- α-cristobalite SiO2(101) surface with 4.9 single silanol groups per nm², band of the rock of CH3 bonded to O (6 modes per cell) at the reacting site before the step O-Hf(OMe)3* + H2S → O-Hf(OMe)2(SH)* + MeOH (earlier: Hf(OMe)4 monomer binds at O-H and loses OMe as MeOH), 1.6 nm² supercell: rev-vdW-DF2 (remark: such values missed their lab check in r2SCAN+rVV10) harmonic freq. (intensity-weighted avg.) 1142 cm-1